Computed values

| formula | symmetry | system | functional | remark | result | experiment |
|---|---|---|---|---|---|---|
| Sc5MoN6 | C2/m | (010) surface, 9.3 Å film | HSE12s | - | work function 2.4 eV | - |
| Y3NiGa3Sn2(10-10) surface | P-62m | 12.4 Å thick | SOGGA | - | work function 3.4 eV | - |
| Ti2RhGa3 | P63/mmc | point defect Si(Ga) (11-fold site), 1 of 18 replaced | DFT-PBEsol | - | density of states within about 0.4 eV of the Fermi level 0.561 states/eV per atom | - |
| K2LiCrF6 | Fm-3m | point defect Na(K), 1 of 8 replaced | DFT-HSE06 | - | calculated widest gap near the Fermi level 5.814 eV; calculated gap between filled and empty levels 5.814 eV; net spin moment of the cell 12 μB; largest spin moment on one atom 2.852 μB | - |
| MgPtPd4 | Cmmm | - | DFT-r2SCAN | - | volume 15 Å³ per atom | - |
| V2Al3 | P4132 | - | r²SCAN+D3(BJ)-ATM | - | volume 15 Å³ per atom | - |
| Ta5Pt(110) surface | C2/m | 12.7 Å thick | DFT-r2SCAN | - | work function 3.7 eV | - |
| LaPdCuSn2(100) surface | P4/nmm | 9.0 Å thick | rev-vdW-DF2 | - | density of states within about 0.2 eV of the Fermi level 0.640 states/eV per atom | - |
| ordered Mg0.25Zn0.75O(010) surface | Cmcm | 7.8 Å thick | HSE12s | - | electron affinity 4.4 eV | - |
| ordered Cd0.5Zn0.5O | P2 | point defect Al(Zn) (site 2 of 2), 1 of 6 replaced | WC | doubtful: it includes the strain energy of another functional's geometry | substitution energy -3.8 eV | - |
| alpha-Po(110) surface | - | 11.7 Å thick | HSE12s | - | work function 4.6 eV | - |
| Cu2Bi5O12 | C2/m | neutral point defect Va(O) (next to 1 Bi and 2 Cu), 38-atom cell, chemical potentials of the pure elements | MACE-MPA-0 (machine-learned potential) | - | formation energy -0.5 eV | - |
| AgCu2 | Cm | neutral point defect Cu(Ag) (site 1 of 3), 36-atom cell, Cu-rich growth conditions | DFT-HSE06 | doubtful: it includes the strain energy of another functional's geometry | formation energy 0.1 eV | - |
| SrLaCo(001) surface | Cmcm | 9.8 Å thick | vdW-DF2 | - | density of states within about 0.2 eV of the Fermi level 1.086 states/eV per atom | - |
| SrCaHf2O6 | Imm2 | neutral O vacancy (site 1 of 3), 30-atom cell, from the pure elements | r²SCAN+rVV10 | - | formation energy 7.2 eV | - |
| Sc2AsSe(11-20) surface | R-3m | 3.8 Å thick | HISS | doubtful: it includes the strain energy of another functional's geometry | surface energy 1.1 J/m² | - |
| Ag3InGa3(0001) surface | P63/mmc | 4.7 Å thick | DFT-r2SCAN | - | surface energy 0.6 J/m² | - |
| Na4InBr5 | I4/m | (100) surface, 4.8 Å film | sX-LDA | - | ionization energy 5.1 eV | - |
| ordered Cd0.2Hg0.8S0.2Se0.8 | Imm2 | neutral point defect Va(Se) (site 2 of 4), supercell of 30 atoms | DFT-HSE06 | - | calculated widest gap near the Fermi level 1.108 eV; calculated gap between filled and empty levels 1.108 eV | - |
| Y3PtNi8 | Cm | - | DFT-r2SCAN | - | lattice constant a 8.557 Å; lattice constant b 4.940 Å; lattice constant c 8.603 Å | - |
| IrRhAl4(010) surface | C2/m | 3.6 Å thick | r²SCAN+SOC | - | work function 3.9 eV | - |
| ordered Ga0.5Al0.5Te0.125Se0.875 | P3m1 | neutral point defect Va(Ga) (site 4 of 4), 48-atom cell, chemical potentials of the pure elements | r²SCAN+D3(BJ) | - | formation energy 1.6 eV | - |
| Cu5AgAl9 | C2 | - | DFT-r2SCAN | - | mean distance from Ag to its 12 nearest neighbours 2.728 Å; mean distance from Cu to its 12 nearest neighbours 2.690 Å | - |
| Co2Ni | I4/mmm | (110) surface, 8.6 Å film | optPBE-vdW | - | magnetic moment 1.3 μB per atom | - |
| MgHgS2 | Pna21 | (100) surface, 7.1 Å film | DFT-HSE06 | - | electron affinity 3.9 eV | - |
| AgCrTiS4 | I212121 | - | DFT-r2SCAN | - | largest spin moment on one atom 2.892 μB | - |
| plattnerite (PbO2) | - | - | optB86b-vdW | doubtful: it includes the strain energy of another functional's geometry | formation energy -1.0 eV per atom | formation enthalpy -276.65 kJ/mol (298 K) |
| KInTe2 | I4/mcm | (100) surface, 12.8 Å film | DFT-r2SCAN | - | ionization energy 5.6 eV | - |
| GaAlNAs | Pmn21 | (100) surface, 8.7 Å film | DFT-HSE06 | - | electron affinity 3.6 eV | - |
| InAl2BN4 | P-42m | neutral point defect Va(N), supercell of 32 atoms | DFT-r2SCAN | - | net spin moment of the cell 1 μB; largest spin moment on one atom 0.106 μB | - |
| CuSO3 | C2/m | point defect Se(O) (2-fold site), 1 of 18 replaced | SevenNet-l3i5+D3(BJ) (machine-learned potential) | - | substitution energy 1.9 eV | - |
| ordered CdS0.2Se0.4Te0.4(010) surface | Cm | 4.4 Å thick | DFT-HSE06 | - | surface energy 0.2 J/m² | - |